[r2SCAN] a-InGaZnO4 at a low density of 4.75 g/cm³, O atom (neighbours Ga at 1.88 Å (which has 4 O), In at 2.03 Å (5 O), In at 2.11 Å (3 O); 3.15 Å from the defect) at an O vacancy (charge 0; the missing O was bonded to 1 In and 2 Ga; nearest metals In at 1.6 Å, Ga at 1.6 Å, Ga at 2.5 Å, Ga at 3.3 Å and Ga at 3.6 Å) (remark: such values missed their lab check; a learned potential made the glass; includes a lasting rearrangement of the glass): quadrupole coupling C_Q of ¹⁷O = 4.90 MHz, field-gradient asymmetry η = 0.41
[r2SCAN+rVV10] α-PbO2-type TiO2 with 4 Ta for Ti and 1 Ti vacancy in 16 formula units, most favorable arrangement found, C2 symmetry, no external stress (remark: not checked against measurements; the α-PbO2-type cell's phonons weren't tested): shortest lattice constant = 4.589 Å, middle lattice constant = 4.945 Å, longest lattice constant = 5.551 Å, volume per formula unit = 31.49 Å³, largest displacement from an ideal site = 0.30 Å